H interstitial defect near the SiO₂–GaN(11̄00) interface, z = 0.1 Å into a-SiO₂ (z = 0 at interface 1), nearest bonded atoms 1 O at q = +1 and 1 Si at q = -1 by HISS (remark: one site in one model; a metastable level in HSE06; the H stays a proton, with its electrons on the stack's own atoms; the same calculation in HSE06 missed its lab check) → defect transition level (0/-1) above E_V of GaN 2.81 eV
Ga dangling bond with three N back-bonds plus an added O atom near the interface between Si₃N₄ and the polar faces of GaN, at a depth of 0.6 Å in GaN, measured from interface 1 between its Ga face (0001) and Si₃N₄ by r2SCAN (remark: one site in one model; a metastable level in HSE06; the glass itself may hold the carrier; a lower structure may be missing; the passivant also bonds to other atoms; the defect moves or rebonds away from this site; the same calculation in HSE06 missed its lab check) → defect transition level (0/-1) above E_V of GaN 0.17 eV